DFT results

1. AlI3P3Pt4Tl in No. 156, -4.5% uniaxial deformation along [0001]: PBEsol theoretical electronic band gap 0.00 eV
2. Ga2Ge2O5 in No. 164: GW (G0W0 from PBE) theoretical electronic band gap 1.06 eV
3. C5Ge in No. 156: GW (G0W0 from PBE) theoretical electronic band gap 1.71 eV
4. cubic barium titanate in No. 221, -3% isotropic strain within the (111) plane: PBEsol theoretical electronic band gap 1.68 eV; vs experimental value: unstrained BaTiO3 (Pm-3m): band gap 3.41 eV (thermal gap from high-temperature equilibrium conductivity (above 600 C), conductivity minimum vs PO2)